First-principles data

crystal & space group & system & method & computed band gap [eV] & observed \\
\hline
bcc K & - & (110) surface, 14.9 Å film & r2SCAN meta-GGA & 0.00 & bulk K (bcc, Im-3m): band gap 0 eV (a metal, no gap) \\
rock salt KH & - & - & B3LYP & 5.04 & - \\
SnGe2N4 & No. 11 & - & HSE06@PBE & 2.53 & - \\
Cu2O & No. 224 & (111) surface, 7.3 Å film & GGA-PBE & 0.60 & bulk Cu2O (cubic, Pn-3m): band gap 2.17 eV (298 K) \\
ScGaAlN3 & No. 44 & (010) surface, 6.6 Å film & HSE06 hybrid DFT & 3.04 & - \\
Li3Cl2I & I4/mmm & - & LAK & 5.53 & - \\
ZnSiN2 & P3m1 & (11-20) surface, 7.6 Å film & HSE06@PBE & 2.51 & - \\
LuF3 & No. 164 & (11-20) surface, 7.7 Å film & HSE06@PBE & 9.20 & - \\